DFT results

transition-state theory on HSE06-D3(BJ)//r²SCAN+rVV10 run on amorphous Ta2O5 with 4.7 OH/nm², tetrakis(dimethylamido)hafnium adsorbed on a full inhibitor layer of (dimethylamino)trimethylsilane (bound by SiMe3(NMe2) + H* → SiC3H9* + C2H7N; 3.9 per nm²), surface cell area 1.27 nm², p = 10 Pa (remark: not checked against measurements; one patch of a glass that a learned potential made; the slab has a lower form; with estimated vibrations) finished: log10 of the equilibrium fractional coverage by the intact molecule, ignoring reactions (250 °C) = -8.7
rev-vdW-DF2//r²SCAN+rVV10 run on bare W(110) surface, tetrakis(tert-butoxo)hafnium adsorbed on a full inhibitor layer of ethanol (bound by EtOH → C2H5O* + ½ H2; 6.7 per nm²), less one molecule per cell,, surface cell area 1.48 nm² (remark: not checked against measurements; the reference layer relaxed to a lower form) finished: molecular adsorption energy (negative if bound) = -0.79 eV
PBEsol ΔSCF on r²SCAN+rVV10 geometries run on SiO2(101) (α-cristobalite, single SiOH: 4.9 nm⁻²), C atom (in C9H17N2O3Zr; bonded to 3 H and N; one of 3 alike) of the adsorbed product of the step O-Zr(C5H5)(NMe2)2* + O3 → O-Zr(C5H5)(NMe2)(NMeCH2-OOOH)* (earlier: ZrCp(NMe2)3 binds at O-H and loses NMe2 as HNMe2), adsorbed at an areal density of 0.61/nm² (remark: its lab check passed, but had no case like this; the product may have lower forms) finished: core-level C 1s binding energy (from the vacuum level of the adsorbate-free surface, calibrated to one measured line) = 291.06 eV
PBEsol ΔSCF on r²SCAN+rVV10 geometries run on NH2/NH-terminated β-Si3N4(0001) with 6.0 NH2 nm⁻² and 6.0 NH nm⁻², Cl atom (in AlCl2; bonded to Al; accepting an H bond from N; one of 2 alike) of the adsorbed product of the step N-H* + AlCl3 → N-AlCl2* + HCl, adsorbed at an areal density of 0.67/nm² (remark: its lab check passed, but had no case like this; the product may have lower forms) finished: core-level Cl 2p3/2 binding energy (from the vacuum level of the adsorbate-free surface, calibrated to one measured line) = 202.72 eV
rev-vdW-DF2//r²SCAN+rVV10 run on bare Mo(110) surface, reaction [C6H5N]H* + Mo(NtBu)2(NMe2)2 → [C6H5N]Mo(NtBu)2(NMe2)* + HNMe2 (Mo(NtBu)2(NMe2)2 = bis(tert-butylimido)bis(dimethylamido)molybdenum) at a full inhibitor layer of aniline (bound by aniline → C6H6N* + ½ H2; 2.6 per nm²), surface cell area 1.54 nm² (remark: not checked against measurements; from a constrained structure, not a true saddle) finished: transition-state energy (relative to the separated reactants) = 0.97 eV, activation barrier (from the adsorbed state) = 1.73 eV
optB88-vdW//rev-vdW-DF2 run on C2H2 surface species on a Mo3Si(110) slab with silicon termination (remark: the same calculation in rev-vdW-DF2 missed its lab check) finished: adsorption energy (negative if bound) = -2.20 eV, formation energy (against CH4(g) and H2(g)) = 2.23 eV
hybrid DFT (HSE06) run on α-GaN, sodium dopant on a gallium site, charge 0, spin 1, about Cs symmetry, nucleus: N with 3 Ga at 1.87 to 1.88 Å and 1 Na at 2.18 Å, 3.64 Å from the atom with the most spin finished: net p spin on the atom (in its PAW sphere) = 0.041 electrons
scalar-relativistic LDA run on isolated neutral C–N atom pair, lowest state found, referenced to the free atoms (remark: not checked against measurements) finished: interaction energy (0.25 Å apart) = 656.7 eV, interaction energy (0.3 Å apart) = 440.6 eV, interaction energy (0.35 Å apart) = 311.3 eV, interaction energy (0.4 Å apart) = 229.5 eV, interaction energy (0.45 Å apart) = 172.2 eV, interaction energy (0.5 Å apart) = 127.4 eV